Formula; Symmetry; Case; Theory; Result
tetragonal NaZn2AlS4; I-42m; -; r2SCAN; formation enthalpy -1.2 eV/atom
cubic TiTaNbAl; F-43m; on the lattice of TiTaMoAl; r2SCAN; "density of states within about 0.2 eV of the Fermi energy 0.784 states/eV per atom; average band velocity magnitude at E_F 3.386 10⁵ m/s"